Simulation summary

At the harmonic transition-state theory on RPBE//rev-vdW-DF2 level, the reaction Ir(C2H4)2(Cp)* → Ir(cyclo[CCHCHCHCH])(C2H4)2* + H* on Si-terminated IrSi(011) (axes b < a < c) (remark: an adsorbate's ring lies on the surface, and has nearly left its metal; the barrier may be far too high, as the path may not begin at the reactant's lowest pose) shows a common logarithm of the rate constant of the back reaction in s⁻¹ per site, at 300 °C and unit coverages of -2.7.